DFT results

bare Ru(0001) slab, reaction CoCp(CO)2 → CoCp(CO)2* (between the inhibitors; CoCp(CO)2 = dicarbonyl(cyclopentadienyl)cobalt) at a full inhibitor layer of bis(dimethylamino)dimethylsilane (bound by SiMe2(NMe2)2 → SiC6H17N2* + ½ H2; 1.9 per nm²), surface cell area 1.57 nm² by r²SCAN+rVV10 (remark: not checked against measurements; the inhibitors move aside, over an unknown barrier; the top may be a constrained point on the way into the layer) => saddle-point energy relative to the isolated reactants -0.31 eV, surface reaction barrier starting from the adsorbed state 0.23 eV
amorphous SiO2 with 4.1 OH per nm², reaction O-[C4H12NSi]* + Ta(NMe2)5 → O-Ta(NMe2)4* + [C4H12NSi]NMe2 (Ta(NMe2)5 = pentakis(dimethylamido)tantalum) at a full inhibitor layer of bis(dimethylamino)dimethylsilane (bound by SiMe2(NMe2)2 + H* → SiC4H12N* + C2H7N; 2.1 per nm²), 1.45 nm² cell by optB88-vdW//r²SCAN+rVV10 (remark: not checked against measurements; a higher saddle may lie on the way; an unconfirmed saddle; one patch of a glass that a learned potential made; the slab has a lower form) => saddle-point energy relative to the isolated reactants 2.13 eV, surface reaction barrier starting from the adsorbed state 3.28 eV
a-Si$_{3}$N$_{4}$ slab terminated by NH$_{2}$ (4.3 nm⁻²) and NH (4.3 nm⁻²), reaction [C2F3O2]* + HfCl4 → Cl* + [C2F3O2]HfCl3 at a full inhibitor layer of CF3COOH (bound by CF3COOH + NH2* → C2O2F3* + NH3; 3.4 per nm²), surface cell area 1.16 nm² by HSE06-D3(BJ)//r²SCAN+rVV10 (remark: not checked against measurements; its edge-sharing tetrahedra may be unusually reactive; one patch of a glass that a learned potential made; the slab has a lower form) => saddle-point energy relative to the isolated reactants 0.99 eV, surface reaction barrier starting from the adsorbed state 2.02 eV, ΔE$_{rxn}$ (separated reactants → adsorbed products) -0.01 eV, reaction energy to the fully separated products, referenced to the separated reactants 0.34 eV
amorphous Al$_{2}$O$_{3}$ with 7.2 OH/nm², reaction PH3 → PH2* + H* (with the H going to the surface's O), surface cell area 1.11 nm² by HSE06-D3(BJ)//r²SCAN+rVV10 (remark: r2SCAN+rVV10 missed its lab check on barriers; one patch of a glass that a learned potential made; other bonds change too; the slab has a lower form) => saddle-point energy relative to the isolated reactants 0.76 eV
amorphous HfO2, reaction Hf-O + H2O → Hf-OH + H-O of one molecule with one Hf-O bond, at one 1.92 Å bond picked for a low transition state and for a low product, with the attacked Hf bonded to 7 O, and the leaving O to 2 Hf at an angle of 113° to the bond by r²SCAN on r²SCAN+rVV10 geometries (remark: barely checked against measurements; a learned potential made the glass; other bonds change too; probably about 0.2 eV too low, to judge by coupled cluster on molecules; the search is unsure in glasses with a metal; the attacked bond doesn't fully break) => energy of the activated complex relative to the free gas and the bare glass -0.82 eV, reaction barrier measured from the molecule's most stable state beside the bond 0.21 eV
bare Cu(111) slab, reaction [C2H3O2]* + HfCp(NMe2)3 → NMe2* + [C2H3O2]Hf(C5H5)(NMe2)2* (HfCp(NMe2)3 = (cyclopentadienyl)tris(dimethylamido)hafnium) at a full inhibitor layer of acetic acid (bound by AcOH → C2H3O2* + ½ H2; 6.7 per nm²), less one molecule per cell,, surface cell area 1.48 nm² by optB88-vdW//r²SCAN+rVV10 (remark: not checked against measurements; an unconfirmed saddle) => saddle-point energy relative to the isolated reactants 0.79 eV, surface reaction barrier starting from the adsorbed state 1.66 eV
bare W(110) slab, reaction MoCl5 → MoCl5* (between the inhibitors) at a full inhibitor layer of 1-hexene (bound by BuCHCH2 → C6H11* + ½ H2; 3.4 per nm²), surface cell area 1.48 nm² by optB88-vdW//r²SCAN+rVV10 (remark: not checked against measurements; the inhibitors move aside, over an unknown barrier; the top may be a constrained point on the way into the layer) => saddle-point energy relative to the isolated reactants -1.26 eV
a-SiN:H ([H] = 20 at.%, cell composition Si$_{44}$N$_{62}$H$_{26}$), reaction Si-H + HF → Si-F + H2 of one molecule with one Si-H bond, for one reaction site picked to give a low-energy product, where H bonded to 1 Si is displaced from Si bonded to 1 H and 3 N, breaking a 1.49 Å bond by rev-vdW-DF2 on r²SCAN+rVV10 geometries (remark: barely checked against measurements; the glass is a bond-switching model; probably about 0.2 eV too low, to judge by coupled cluster on molecules) => energy of the activated complex relative to the free gas and the bare glass 0.89 eV, reaction barrier measured from the molecule's most stable state beside the bond 0.95 eV
Si$_{42}$C$_{10}$O$_{64}$ model of amorphous silicon oxycarbide containing 9 at.% carbon and no hydrogen, reaction Si-O + HF → Si-F + H-O of one molecule with one Si-O bond, lowest obtained in a survey of bonds of the same type by r²SCAN on r²SCAN+rVV10 geometries (remark: barely checked against measurements; the glass is a bond-switching model; probably about 0.2 eV too low, to judge by coupled cluster on molecules) => energy of the activated complex relative to the free gas and the bare glass 0.10 eV
bare Mo(110) slab, reaction Mo(MeCp)(CO)2(NO) → O* + C8H7MoNO2* (Mo(MeCp)(CO)2(NO) = dicarbonyl(methylcyclopentadienyl)(nitrosyl)molybdenum) at a full inhibitor layer of butanethiol (bound by BuSH → C4H9S* + ½ H2; 5.9 per nm²), surface cell area 1.54 nm² by r²SCAN+rVV10 (remark: not checked against measurements; the top may be a constrained point on the way into the layer) => saddle-point energy relative to the isolated reactants 3.40 eV, ΔE$_{TS}$ = E$_{TS}$(with inhibitor) − E$_{TS}$(without inhibitor), best site on each surface 10.18 eV